DFT results

With r2SCAN on r2SCAN+rVV10 geometries, we obtain for a C atom (bonded to 3 H and N; C-N 1.46 Å) of intact adsorbed Mo(NMe2)4 on amorphous Al2O3 with 7.2 OH per nm² (coverage 0.90 per nm²) (remark: one small patch, and a learned potential made the glass; the surface is metastable, as it has a lower form; at best metastable, as a reacted form is lower) an initial-state Bader charge of C (no core hole) of 0.28 e, a Bader charge of C with the core hole (hole charge included) of -0.81 e and a ΔN_Bader of the adsorbate (core-hole state minus ground state, overestimates charge transfer) of 0.08.
With transition-state theory on r2SCAN+rVV10, we obtain for the reaction Ru(EtCp)(dmpd) → Ru(EtCp)* + dmpd* (Ru(EtCp)(dmpd) = (2,4-dimethylpentadienyl)(ethylcyclopentadienyl)ruthenium) at a full inhibitor layer of butanal (bound by butanal → C4H7O* + ½ H2; 5.6 per nm²), less one molecule per cell, on clean TiN(100) (1.78 nm² surface unit cell, gas-phase pressure of 10 Pa) (remark: not checked against measurements; from a constrained structure, not a true saddle; the final products' energy is unknown; with estimated vibrations) a log10(r_net / s⁻¹) per site at 150 °C, competing reactions neglected of -60.2, a log10(r_net / s⁻¹) per site at 250 °C, competing reactions neglected of -49.0 and a log10(r_net / s⁻¹) per site at 350 °C, competing reactions neglected of -41.4.
Calculations on AuCu3-type YSn3 (Pm-3m) with TASK (remark: not checked against measurements) yield a spin-summed Fermi surface area of 33.8 Å⁻², a ⟨vF⟩ of 11.8 ×10⁵ m/s and a density of states at the Fermi level of 0.512 states/(eV atom).
With hybrid DFT (HSE06), we obtain for polar orthorhombic (Pca21) ZrO2 with Si on 6.25% of the cation sites and uncompensated vacancies on 1.56% of the O sites (stress-free, one quasi-random Zr30Si2O63 cell) (remark: not checked against measurements) a direction-averaged clamped-strain static permittivity of 24.8, a one third of the trace of the optical dielectric tensor of 4.73, a κ along the long axis a (static, fixed strain) of 19.6, a b-axis static k value at fixed strain of 27.0 and an εcc(0) at fixed strain, c being the polar axis of 27.9.